Calculated properties

compound  symmetry  case  theory  mean distance to the nearest neighbour [Å]  mean distance from the Zn site to its 8 nearest neighbours [Å]
ZnRh₂In  Fm3̄m  at the lattice parameters of FeRh₂In  r²SCAN  2.687  2.687